Simulation summary

Crystal & Symmetry & Theory & Calculated minimum direct energy gap [eV] \\
\hline
BAl2N3 & Immm & GW (G0W0@PBE) & 4.468 \\